Calculated properties

* Ag$_{3}$CsSe$_{2}$ [C2/m, No. 12]: r2SCAN+rVV10 formation enthalpy -0.53 eV atom⁻¹
* KNaLuF5 [C2221]: DFT-HSE06 calculated direct band gap 8.99 eV
* AlAu$_{2}$Na [P6$_{3}$/mmc, No. 194]: r2SCAN+rVV10 calculated band-gap energy 0.00 eV
* CaLaMg2 [Fm-3m]: DFT-r2SCAN formation enthalpy -0.12 eV atom⁻¹
* BiLiSeS [Cmc2$_{1}$, No. 36]: r2SCAN+D4 formation enthalpy -0.82 eV atom⁻¹
* Lu$_{4}$SeS$_{4}$ [I4/m, No. 87]: DFT-r2SCAN formation enthalpy -2.20 eV atom⁻¹
* NbFeSi [Pnma]: DFT-r2SCAN fraction of incident solar radiation absorbed by a flat surface 44 %, LSPR quality factor −ε′/ε″ (λ = 633 nm) 0.00, power reflection coefficient at 633 nm 53 %, difference in reflectivity between polarization directions at a wavelength of 633 nm 6 points, second-largest principal plasma energy ħω_p as a fraction of the largest 0.98
* IrTiH$_{3}$ [Cmcm, No. 63], element: H: PET-MAD, harmonic (on a structure that the potential relaxed and DFT didn't) lowest zone-center optical phonon frequency (MLIP, imaginary shown as negative) 104 cm^-1, MLIP highest zone-center phonon frequency without the non-analytical correction 2012 cm^-1, lowest cell-doubling zone-boundary phonon frequency (MLIP, imaginary modes shown as negative) 40 cm^-1, largest imaginary phonon frequency from a machine-learning potential (given as negative, 0 if none) 0 cm^-1, MLIP maximum phonon frequency 2038 cm^-1, first moment of the normalised phonon DOS from a machine-learned potential 700 cm^-1
* Cr$_{2}$BaK$_{2}$O$_{8}$ [R-3m, No. 166]: DFT-r2SCAN formation enthalpy -2.37 eV atom⁻¹
* TaBO4 [I41/amd]: r2SCAN+rVV10 (remark: without LO-TO splitting) top zone-centre optical mode 1011 cm^-1
* CaPtGa2 [Cmcm]: linear response in PBEsol λ$_{e}$-ph 0.45
* Cd$_{3}$Ca [Pm-3m, No. 221]: DFT-r2SCAN fraction of incident solar radiation absorbed by a flat surface 12 %, LSPR quality factor −ε′/ε″ (λ = 532 nm) 4.01, power reflection coefficient at 532 nm 89 %, luminous transmittance in daylight (10 nm film) 42 %, difference in reflectivity between polarization directions at a wavelength of 532 nm 0 points
* Al$_{6}$Au$_{2}$Si [P-62m, No. 189], wavelength: 633, thickness: 10: DFT-PBEsol lowest plasma energy E$_{p}$ over electric-field directions 5.87 eV, power reflection coefficient at 633 nm 79 %, LSPR quality factor −ε′/ε″ (λ = 633 nm) 0.94, L* value 90, red–green coordinate a* 3, CIE b* -2
* K$_{4}$RbBH$_{4}$ [I-4m2, No. 119]: DFT-PBEsol formation enthalpy -0.21 eV atom⁻¹
* CaNaSbTe$_{3}$ [P3m1, No. 156]: DFT-r2SCAN density ρ 4.83 g/cm^3, cohesive energy 3.04 eV atom⁻¹
* AlInZnS$_{4}$ [I-4, No. 82]: r2SCAN+rVV10 density ρ 3.57 g/cm^3, formation energy with respect to competing phases 22 meV per atom, cohesive energy 3.92 eV atom⁻¹